Simulation summary

We ran PBEsol ΔSCF on r2SCAN+rVV10 geometries on a surface Ti atom (bonded to 8 Si, and to Cl of the adsorbate; 0.1 Å above the adsorbate-free surface's top heavy atom; one of 2 alike) beside intact adsorbed ZrCl4 on clean C54-TiSi₂(001) (surface coverage 0.64 nm⁻²) (remark: its lab check passed, but had no case like this; the thin slab distorts; the surface is metastable, as it has a lower form; partly dissociated, with a bond stretched by over 18%; its calibration, in a metal, may not carry over) and found that its BE(Ti 2p3/2) relative to the Fermi edge with single-line experimental calibration is 454.04 eV.

When a surface Ti atom (bonded to 5 N, and to O of the adsorbate; 0.1 Å below the adsorbate-free surface's top heavy atom) beside intact adsorbed AlMe2(OiPr) on bare TiN(100) (coverage 0.86 per nm²) is calculated with RPBE ΔSCF on r2SCAN+rVV10 geometries (remark: its lab check passed, but had no case like this; its calibration, in a metal, may not carry over), the BE(Ti 2p3/2) relative to the Fermi edge with single-line experimental calibration is 454.92 eV.